Computed values

compound & symmetry & case & theory & remark & result \\
\hline
Tc3NiPd2 & P21/m & (010) surface & RPBE & on (010), nearest to Tc, at a higher saddle than the lowest, with the bond at 1.30 Å & transition-state energy for splitting O2 in RPBE -0.63 eV \\
iridium germanide IrGe$_2$ & #225 & - & r²SCAN, harmonic & - & lowest optical phonon at Γ (negative if imaginary) by r2SCAN 165 cm⁻¹; highest phonon at Γ without the LO shift by r2SCAN 169 cm⁻¹; lowest phonon among the waves that double the cell (negative if imaginary) by r2SCAN 50 cm⁻¹; most imaginary phonon (negative, or 0 if there is none) by r2SCAN 0 cm⁻¹; top of the phonon spectrum by r2SCAN 219 cm⁻¹; mean phonon frequency by r2SCAN 141 cm⁻¹ \\
Sn$_2$GeI$_6$ & #43 & - & r²SCAN+rVV10 & - & magnetic moment 0.00 μB/atom \\
MoPd & P4/nmm & - & DFT-PBEsol & - & shear modulus 74 GPa; Young's modulus 202 GPa \\
Hg$_3$(BF$_4$)AsS & #156 & - & r²SCAN+rVV10 & - & shear modulus 7 GPa; Young's modulus 20 GPa \\
LuZrBi$_2$ intermetallic & #164 & - & r²SCAN+rVV10 & - & formation energy -0.66 eV/atom \\
thallium scandium sulfide TlSc$_3$S$_5$ & #11 & - & DFT-r2SCAN & - & magnetic moment 0.00 μB/atom \\
TaMnCo$_2$ intermetallic & #225 & - & DFT-r2SCAN & - & density 11.16 g/cm³; energy above competing phases -88 meV/atom; cohesive energy 5.45 eV/atom; states at Fermi level 0.49 per eV per atom \\
KBaCuSnSe$_4$ & #23 & - & DFT-r2SCAN & - & volume 27.0 Å³/atom \\
Zr$_3$Ni$_6$Al$_2$ intermetallic & #166 & - & DFT-r2SCAN & - & volume 14.4 Å³/atom \\
rubidium magnesium molybdenum oxide Rb$_2$Mg$_3$Mo$_6$O$_{16}$ & #164 & - & DFT-r2SCAN & - & magnetic moment 0.00 μB/atom \\
strontium copper rhenium oxide Sr$_4$Cu$_3$ReO$_{12}$ & #139 & - & r²SCAN+U & - & formation energy -1.94 eV/atom \\
Bi$_3$O$_2$S$_2$I & #107 & - & r²SCAN+D4 & - & formation energy -0.89 eV/atom \\
LiC$_{32}$O$_4$N$_2$H$_{33}$ & #1 & - & r²SCAN+D4 & - & magnetic moment 0.00 μB/atom \\
TlLa4AlTiTa4O20 & P-1 & - & DFT-r2SCAN & - & magnetic moment 0.00 μB/atom \\
scandium niobium oxide Sc$_3$NbO & #221 & - & DFT-r2SCAN & - & magnetic moment 0.21 μB/atom \\